First-principles data

Q: What does r2SCAN meta-GGA give for the 11 O atoms (those within 4 Å of the defect) at interstitial H (charge -1; as H on metal; nearest metals In at 1.9 Å, In at 2.1 Å, In at 2.8 Å, In at 2.8 Å and Zn at 2.9 Å) in low-density non-crystalline InGaZnO4 (mass density 4.75 g/cm³) (remark: not checked against measurements; a learned potential made the glass; the structure isn't a minimum in HSE06; usually not the lowest form at this charge; without the cell's charged background, about 0.2 eV higher per unit of positive charge)?
A: The mean initial-state O 1s binding-energy shift (relative to the same atoms without the defect) is -0.34 eV.